Computed values

isolated slab with 8 metal-atom layers built from bulk P42/nmc HfO₂ in the (100) orientation, indexed on a 3.6 × 3.6 × 5.2 Å cell, with 1 NH3 taken up on each face per 37 Å² cell
functional: r²SCAN+rVV10
remark: not checked against measurements; it may have no barrier to the lower form; only metastable
(d_1,2 − d_bulk)/d_bulk for cation planes numbered from the surface (mean over both sides of the slab): -21.1 %
(d_2,3 − d_bulk)/d_bulk for cation planes numbered from the surface (mean over both sides of the slab): 16.3 %
(d_3,4 − d_bulk)/d_bulk for cation planes numbered from the surface (mean over both sides of the slab): -10.2 %
(d_4,5 − d_bulk)/d_bulk for cation planes numbered from the surface (mean over both sides of the slab): 10.4 %